r²SCAN predicts that orthorhombic YCrS3 (Pnma) has an electric field gradient (EFG) V_zz at yttrium nuclei of -1.01 ×10²¹ V/m², an electric field gradient asymmetry η at the yttrium nucleus of 0.79, an electric field gradient (EFG) V_zz at chromium nuclei of -2.04 ×10²¹ V/m², an electric field gradient asymmetry η at the chromium nucleus of 0.69, a Cr quadrupolar coupling constant C_Q (absolute value) of 7.40 MHz and a highest Cr NQR frequency of 3.98 MHz.